DFT results

[LDA] BiScSeTe2 (R-3m) (remark: doubtful): CBM effective mass = 0.64 m_e
[r²SCAN+rVV10] Mg₂HgI₆ (C2/m): CBM effective mass = 1.10 m_e